Simulation summary

| Formula | Case | Theory | Remark | Defect level (-1/-2) above EV of 4H-SiC [eV] |
|---|---|---|---|---|
| interstitial C near the interface of SiO2 on the polar faces of 4H-SiC | 3.3 Å into the amorphous SiO2 from interface 1, the Si face, (0001), of 4H-SiC against SiO2, bonded to 1 O + 1 Si at charge +2, bonded to 1 O + 2 Si at charge -2 | r2SCAN | one site in one model; one charge is only metastable; a lower electronic state wasn't relaxed; includes a wider rearrangement of the stack; the same calculation in HSE06 missed its lab check | 3.40 |